Simulation summary

rev-vdW-DF2 + harmonic transition-state theory run on inward hopping of N at the Si termination of IrSi(011), axes b < a < c, 1.3 N atoms/nm², from its most stable site on the surface to that up to 2.15 Å deep (remark: not checked against measurements; a whole plane shifted sideways, so it may depend on the slab's size) finished: log10 of the rate constant in s⁻¹ (200 °C) = -6.9, log10 of the rate constant in s⁻¹ (300 °C) = -3.4, log10 of the rate constant in s⁻¹ (400 °C) = -0.9
harmonic transition-state theory on optB88-vdW//rev-vdW-DF2 run on the reaction CH3CH2OH* → CH3CH2O* + H* on Ru(0001) precovered with 1.3 PhEt per nm², 1.59 nm² cell, PhEt: ethylbenzene (remark: the same calculation in rev-vdW-DF2 missed its lab check on clean surfaces' barriers; any barrier to entering the layer is left out) finished: log10 of the reaction probability per collision from the gas (300 °C, if the layer doesn't block it) = -1.7
HSE06 ΔSCF on r2SCAN+rVV10 geometries run on gaseous N,N'-dimethyl-2,4-pentanediimine (enamine) (Hnacnac), N atom (bonded to H and 2 C; donating an H bond to N), molecule in vacuo finished: core-level N 1s binding energy (from the vacuum level, calibrated to one measured line) = 404.39 eV, core-level N 1s binding-energy shift (relative to N bonded to 3 H in gaseous NH3) = -1.13 eV
LAK on r2SCAN geometries run on amorphous In-Ga-Zn oxide (In:Ga:Zn = 4:2:3), O atom (bonded to 1 In, 1 Ga and 2 Zn at 1.97 to 2.23 Å), defect-free, quenched sample 5 (remark: such values missed their lab check; a learned potential made the glass; the sign means little, as η is near 1) finished: quadrupole coupling C_Q of ¹⁷O = 1.25 MHz